Calculated properties

compound  symmetry  system  method  median free path (heat carriers) [nm]  median speed (heat carriers) [km/s]  median lifetime (heat carriers) [ps]
KCuSe  P6₃/mmc  at a temperature of 300 K  r²SCAN  22  2.4  8.2
Ba2ZnO3  C2/c  at 300 K  r²SCAN  30  2.4  9.4
Cu2HgSiS4  Pmn21  at 300 K  r²SCAN  110  2.0  46
BeGeN2  I-42d  at 300 K  r²SCAN  260  4.9  51
Bi₂GeO₅  Cmc2₁  at a temperature of 300 K  r²SCAN  6.2  1.9  4.1
YAuSnS₃  Pnma  at a temperature of 300 K  r²SCAN  22  1.6  13
Ba₇Sn(BO₃)₆  R-3  at a temperature of 600 K  r²SCAN  9.6  2.1  3.3
Li₃Sc(BO₃)₂  P2₁/c  at a temperature of 300 K  r²SCAN  30  4.0  6.4
CaAl₂Ge₂O₈  P-3  at a temperature of 300 K  r²SCAN  48  3.1  12
Sr₄CrMoO₈  C2/m  at a temperature of 300 K  r2SCAN+U  36  3.5  8.8
BaAuO₂  C2/m  at a temperature of 300 K  r²SCAN  13  1.7  8.5
BaZrWO₆  P-31c  at a temperature of 600 K  r²SCAN  4.3  2.2  2.2
zircon-type ZrSiO₄  -  at a temperature of 300 K  r²SCAN  55  4.4  11
Cu₂ScCrO₄  P-3m1  at a temperature of 600 K  r2SCAN+U  31  3.9  7.1
half-Heusler LiMgBi  -  at a temperature of 300 K  r2SCAN+rVV10  120  2.0  49
MnPF  P-1  at 300 K  r²SCAN  31  2.7  10